Computed values

tetragonal RbCuTe<sub>2</sub> (P4/nmm)
functional: r²SCAN+rVV10
net magnetic moment μ: 0.00 μB/atom

tetragonal CdGaSbS<sub>4</sub> (I-4)
functional: r²SCAN+rVV10
V/N: 23.4 Å3/atom

orthorhombic Sr<sub>2</sub>LuIn<sub>3</sub>O<sub>8</sub> (Pmn2<sub>1</sub>)
functional: an optimally tuned hybrid (PBE-based, with a spin-orbit correction)
computed E<sub>g</sub>^dir − E<sub>g</sub> (optimally tuned hybrid): 0.11 eV

rhombohedral RbPbF<sub>3</sub> (R3c)
functional: DFT-r2SCAN
calculated density: 5.66 g/cc
energy relative to competing phases: 15 meV/atom
atomisation energy per atom: 3.93 eV atom⁻¹

HIO (Pnma)
functional: r²SCAN+rVV10
V/N: 21.1 Å3/atom

orthorhombic Li<sub>2</sub>Hg<sub>2</sub>AlP<sub>3</sub> (Imm2)
functional: DFT-r2SCAN
electron density-of-states effective mass: 0.10 m_0
effective electron mass m<sub>n</sub>* in the direction of lowest mass: 0.09 m_0
electron effective mass in the heaviest direction: 0.13 m_0
vertical energy gap from the conduction band edge to the next band up: 1.36 eV
valence-band DOS effective mass: 0.47 m_0
smallest principal effective mass of holes: 0.13 m_0

tetragonal K<sub>2</sub>HgSiSe<sub>4</sub> (I-42m)
functional: r²SCAN+rVV10
V/N: 26.7 Å3/atom

rhombohedral MgPtO<sub>3</sub> (R3c)
functional: DFT-r2SCAN
optical permittivity ε<sub>opt</sub>: 8.15
wavenumber of the lowest optical phonon at the Γ point: 196 cm^-1
frequency of the highest optical mode at the Γ point (LO–TO splitting included): 679 cm^-1
mean infrared-active phonon frequency: 461 cm^-1

wurtzite CdSe (P63mc), temperature: 300, grain: 50
functional: Boltzmann equation in PET-MAD, on a structure that the potential relaxed and DFT didn't
average lattice thermal conductivity at 300 K from the Boltzmann transport equation with a machine-learned potential: 6.91 W/mK
maximum directional lattice thermal conductivity κ<sub>lat</sub> at T = 300 K (BTE with MLIP force constants): 7.56 W/mK
lattice thermal conductivity along the least conductive direction at 300 K (BTE, machine-learned potential): 6.59 W/mK
max-to-min anisotropy ratio of the phonon thermal conductivity at 300 K from BTE calculations with a machine-learned force field: 1.15
Tr(κ<sub>L</sub>)/3 of the isotope-pure crystal at 300 K from the phonon Boltzmann equation with an ML interatomic potential: 7.05 W/mK
average fractional linewidth Γ/ω at T = 300 K from the phonon BTE with an ML potential: 3.3 %
measured: thermal conductivity = 0.09 W/(cm K) (wurtzite, 300 K)

W2MoSe4S2 (P3m1)
functional: r²SCAN+D4
heat of formation: -0.73 eV atom⁻¹

rhombohedral NaScS<sub>2</sub> (R-3m)
functional: DFT-r2SCAN
calculated density: 2.73 g/cc
energy relative to competing phases: -168 meV/atom
atomisation energy per atom: 4.77 eV atom⁻¹

Ca3SnTe4 (I4/mmm)
functional: r²SCAN+rVV10 with independent particles and HSE06's gap, where absorption reaches 1 per μm
E(α = 1 μm⁻¹): 1.17 eV